Calculated properties

Mo6AlGe [P-4m2] was studied in r2SCAN meta-GGA, where its formation enthalpy equals -0.2 eV per atom.
La3AsS6 [Cmc21] was studied in r2SCAN meta-GGA, where its formation enthalpy equals -1.9 eV per atom.
Within DFT (PBEsol), Ti6GaC [R-3] is found to have a formation enthalpy of -0.4 eV per atom.
Within r²SCANh, Ba7HoCu16O16 [I-42m] is found to have a formation enthalpy of -1.5 eV per atom.